Calculated properties

At the DFT-HSE06 level, Re at an interstitial site in c-Si (charge 0, spin 1/2, about D2 symmetry, nucleus: Re with 10 Si at 2.45 to 2.73 Å, part of the defect and with the most spin) (remark: sensitive to the k-mesh) shows a net unpaired spin inside the atomic Voronoi polyhedron of 0.334 electrons, a local s-channel spin population (PAW-sphere projection) of 0.004 electrons, a Np↑ − Np↓ in the atom's PAW sphere of 0.003 electrons and a d contribution to the site's PAW-sphere spin magnetisation of 0.319 electrons.

At the ωB97M(2)//PBE0-D3(BJ) level, the gas-phase reaction GaI3 → GaI2 + I (remark: not checked against measurements) shows a bond dissociation energy at 298 K (as an enthalpy) of 272.7 kJ mol⁻¹.

At the DFT-r2SCAN level, a substrate-free layer, 1.23 nm thick, parallel to the (111) plane of CoSi2 (cobalt silicide) (Fm-3m) (atomic layers: 12, termination: Si on Co (both surfaces), as-cut outer layer spacing: 0.77 Å, adsorbate: Cl (ordered, top surface), coverage: 8.2 atoms/nm², temperature: 300 K, current direction: [1-21]) (remark: not checked against measurements) shows a ballistic-limit G/W (chemical potential shift Δμ = -0.2 eV) of 12.5 G₀/nm, a ballistic-limit G/W (chemical potential shift Δμ = -0.1 eV) of 12.1 G₀/nm, a ballistic-limit G/W (chemical potential shift Δμ = +0.1 eV) of 9.72 G₀/nm and a ballistic-limit G/W (chemical potential shift Δμ = +0.2 eV) of 8.63 G₀/nm.

According to DFT-r2SCAN, the Ta monovacancy on the Si termination of CuAl2-type Ta2Si(211) (ideal bulk termination) (remark: not checked against measurements; may include the magnetism of the slab's underside; uses lower magnetic states in which it wasn't relaxed; another, rearranged cut of this plane is lower; this ideal face wouldn't be stable in equilibrium) has a hTST prefactor for jumps across [-111] of 9.5 THz and an unstable-mode frequency at the saddle point, across [-111] (magnitude) of 1.5 THz.

At the ωB97M-V//r2SCAN+rVV10 level, the reaction AsH3(g) + H* → AsH2* + H2(g) (exchange with a surface group; the molecule's H atom bonds to the surface group's H atom, and the rest of the molecule stays on the surface) at a surface P atom on H-covered In0.5Ga0.5P(001), 2×2 reconstructed (one hydrogen atom per dimer, 1.28 nm² surface cell) (remark: not checked against measurements; one random arrangement of the alloy) shows an activation energy from the adsorbed state of 2.00 eV, an apparent activation energy (TS relative to the separated reactants) of 1.60 eV, an Ea,rev (from adsorbed products) of 1.11 eV and a maximum uphill energy along the full pathway through desorption, from any state to any later one of 2.00 eV.

At the ωB97M-V//ωB97X-D3(BJ) level, gaseous FeCp(SiH3)(CO)⁻ (anion of: carbonyl(cyclopentadienyl)(silyl)iron) shows a ground-state 2S + 1 value of 2.

At the harmonic transition-state theory on optB88-vdW//rev-vdW-DF2 level, the reaction CH3CH* → CH2CH* + H* on Ni-terminated δ-Ni2Si(100) (axes b < a < c) (remark: the same calculation in rev-vdW-DF2 missed its lab check on barriers) shows a log10(kf/s⁻¹) at 200 °C of 9.1, a log10(kf/s⁻¹) at 300 °C of 9.7, a log10(kf/s⁻¹) at 400 °C of 10.1 and a common logarithm of the rate constant of the back reaction in s⁻¹ per site, at 300 °C and unit coverages of 9.5.

According to PBE0-D3(BJ)//ωB97X-D3(BJ), the gas-phase dissociative ionization e⁻ + InCl2(OH2) → InCl2 + H2O⁺ + 2 e⁻ (remark: not checked against measurements) has a thermochemical reaction threshold ΔE(0 K) of 12.99 eV.